First-principles data

Task: estimate the r2SCAN+rVV10 result for a surface Al atom (bonded to F and 3 N; 1.7 Å below the adsorbate-free surface's top heavy atom; one of 3 alike) beside intact adsorbed pyridine on AlN(0001) with a 3:4 ratio of adsorbed F to top-layer Al (coverage 1.00 per nm²) (remark: the slab has an unscreened polarization field; a bond of the surface opens).
Answer: length of the Al–F bond 1.66 Å, shortest Al-N bond distance 1.90 Å and maximum bond distance r<sub>max</sub>(Al–N) 1.92 Å

Task: estimate the HSE06 result for a defect pair of a substitutional Al impurity and the F interstitial in Ge (germanium) (at the measured lattice, charge -2, C3v symmetry).
Answer: Al–F bond length at the defect (64-site supercell, single k-point) 1.795 Å